Simulation summary

We ran optB86b-vdW on tetragonal ordered Ba$_{0.5}$Sr$_{0.5}$MgSi$_{0.75}$Ge$_{0.25}$ (I4mm, tetragonal) (remark: doubtful: it includes the strain energy of another functional's geometry) and found that its energy relative to the composition-weighted average of BaSrMg$_2$Si$_2$ and BaSrMg$_2$Ge$_2$ in their P4mm forms is -0.361 meV per atom.